First-principles data

Q: What does LAK on r2SCAN geometries give for an O atom (bonded to 1 In and 2 Ga; to 1 In and 3 Ga without the defect; 3.58 Å from the defect) at interstitial H (charge +1; as a hydroxyl; nearest metals Ga at 2.5 Å, Ga at 2.6 Å, In at 2.7 Å, Ga at 2.7 Å and In at 2.9 Å) in a-InGaO (In:Ga = 1:2) (remark: such values missed their lab check; a learned potential made the glass; includes a lasting rearrangement of the glass)?
A: The quadrupole coupling C_Q of ¹⁷O is 3.32 MHz.